Calculated properties

formula, symmetry, theory, result
PtYP, P6̄m2, r2SCAN, DOS(EF) 0.36 per eV per atom
Ag₈Sb₅As₃S₁₆, P1, HSE06, calculated smallest direct gap 1.89 eV; calculated band-gap energy (incl. SOC) 1.82 eV; calculated smallest direct gap including spin–orbit coupling (SOC) 1.87 eV
SnMn₁₅O₂₄, R3̄, r²SCAN+U, shortest Mn–O distance 1.91 angstrom; shortest Sn–O distance 2.06 angstrom
BaZr(BO3)2, R-3, r2SCAN, effective mass of electrons in the (001) plane 1.2 m_0; electron effective mass me* along the c direction 3.7 m_0
CsNa2Li4B7O14, P-1, r2SCAN, elastic constant C44 40.2 GPa; elastic constant C55 39.1 GPa; elastic constant C66 15.2 GPa; elastic constant C14 -0.2 GPa; elastic constant C15 6.9 GPa; elastic constant C16 -0.4 GPa
Cr₄GaCuSe₈, F4̄3m, r2SCAN, Cu 3d electron count per atom (filled states) 9.7; occupied Cu 3d band center relative to the Fermi level -1.76 eV; Ga 4s electron count per atom (filled states) 1.1; occupied Ga 4s band center relative to the Fermi level -7.91 eV; Ga 4p electron count per atom (filled states) 1.7; Cr 3d electron count per atom (filled states) 4.7
Zn₂Pu, Fd3̄m, r2SCAN, incompressibility 70 GPa
Pd₂IrMg₃Y₃, P6̄2m, r2SCAN, density of states at the Fermi level with spin-orbit coupling 0.60 per eV per atom